Computed values

reaction ZrCpCl* → Zr(Cp)* + Cl* on Al-terminated D023-ZrAl3(110) | r2SCAN+rVV10//rev-vdW-DF2 (remark: this method puts whole depositions too far uphill) | reaction energy (each species adsorbed separately): -0.06 eV
hydrogen loss from adsorbed H₂O₂ (H₂O₂* → OOH* + H*) on the Ir(111) slab carrying 1.9 preadsorbed C5H4Me groups per nm², surface cell area 1.61 nm² | rev-vdW-DF2 (remark: not checked against measurements; an adsorbed state may be short-lived) | reaction energy (each species adsorbed separately): -0.26 eV
CH₃CCH* → CH₂CCH* + H* step on a θ-CuAl₂(101) slab with mixed Al/Cu termination | RPBE//rev-vdW-DF2 (remark: not checked against measurements) | reaction energy (each species adsorbed separately): 0.57 eV
the reaction RuHCl3* + H* → RuCl3* + H2* on Al/Ru-terminated RuAl(110) | optB88-vdW//rev-vdW-DF2 (remark: this method puts whole depositions too far uphill) | reaction energy (each species adsorbed separately): 0.72 eV
reaction Al(acac)Cl* → Al(acac)* + Cl* on Al-terminated Ni2Al3(10-11), acac: acetylacetonate | optB88-vdW//rev-vdW-DF2 (remark: this method puts whole depositions too far uphill) | reaction energy (each species adsorbed separately): 0.24 eV
AlCl₃(ads) → AlCl₂(ads) + Cl(ads) on the Rh(100) surface | optB88-vdW//rev-vdW-DF2 (remark: this method puts whole depositions too far uphill) | reaction energy (each species adsorbed separately): -0.36 eV
(111)-oriented germanium in which every top surface atom carries one H atom, etch step (*Ge)3GeH + I(g) → (*Ge)3Ge• + HI(g) (I• taking H), 1.25 nm² surface cell | HSE06-D3(BJ)//r2SCAN+rVV10 with a CCSD(T) cluster correction (remark: not checked against measurements; without the halogen atom's spin-orbit coupling) | reaction energy (from the separated reactants to the separated products): -0.13 eV
Si(111)-Cl surface, reaction BH3(g) + Cl* → BH2* + HCl(g) (exchange with a surface group; the two bonds swap partners) at a surface Si atom, 1.15 nm² surface cell | HSE06-D3(BJ)//r2SCAN+rVV10 (remark: not checked against measurements) | reaction energy (from the separated reactants to the separated products): 0.65 eV
N₂H₄(ads) → NH₂NH(ads) + H(ads) on Me-amd-precovered (2.4 nm⁻²) Ru(10-15), 1.69 nm² cell, Me-amd: N,N'-dimethylacetamidinate | r2SCAN+rVV10//rev-vdW-DF2 (remark: not checked against measurements) | reaction energy (each species adsorbed separately): -0.48 eV
α-cristobalite SiO2(101) with 4.9 single silanols per nm², reaction O-Zr(C5H5)(NMe2)2* + O3 → O-Zr(C5H5)(NMe2)(NMeCH2-OOOH)* (oxidant's insertion; following O-H* + ZrCp(NMe2)3 → O-Zr(C5H5)(NMe2)2* + HNMe2; the grafted Zr is bonded to one O of the surface), 1.63 nm² cell | RPBE//r2SCAN+rVV10 (remark: not checked against measurements) | reaction energy (from the separated reactants to the product): -1.60 eV
SiH₃Cl* → SiH₂Cl* + H* over Si-terminated CoSi₂(111) in the presence of 1.8 PF₃ per nm², surface cell area 1.12 nm² | r2SCAN+rVV10//rev-vdW-DF2 (remark: not checked against measurements) | reaction energy (each species adsorbed separately): -1.22 eV